Computed values

[r²SCAN] tetragonal NiGa4N5 [#115], neutral N vacancy (VN): change in total cell magnetization due to one vacancy = 0.00 Bohr magnetons